DFT results

Crystal & Case & Functional & Remark & Segregation energy of the most favorable segregation site, with respect to an interstitial site in bulk NiAl (negative for binding) [eV] \\
\hline
O_i at the Σ3 (112)[1$\bar{1}$0] STGB in CsCl-type NiAl & one solute per 0.80 nm² of boundary area & DFT (PBEsol) & not checked against measurements & -0.95 \\